Calculated properties

r2SCAN meta-GGA predicts that Mg$_{6}$AuIn (space group P4/mmm, #123) has a distance between the nearest magnesium and gold atoms of 2.96 Å, a closest Mg–Mg contact distance of 2.96 Å and a distance between the nearest magnesium and indium atoms of 3.11 Å. r2SCAN meta-GGA gives Rh2CuZn (space group C2/m) a distance between the nearest rhodium and copper atoms of 2.60 Å and a distance between the nearest rhodium and zinc atoms of 2.60 Å.